| formula | space group | case | functional | remark | net spin on the atom (in its Voronoi cell) [electrons] |
|---|---|---|---|---|---|
| 4H-SiC | - | point defect Au_Si, 4H polytype, charge -1, spin 1, on the hexagonal site of Si, about Cs symmetry, nucleus: Si with 4 C at 1.83 to 1.89 Å, 3.16 Å from the atom with the most spin, mean of 2 alike | r2SCAN on HSE06 geometries | the ground state is unsure | 0.002 |
| HfO2 | Pca21 | Sr on Hf's site next to Ta on Hf's site, charge -2, spin 1/2, about C1 symmetry, nucleus: Hf with 7 O at 2.03 to 2.25 Å, 3.37 Å from the atom with the most spin | PBEsol on HSE06 geometries | the electron may be partly the host's own | 0.014 |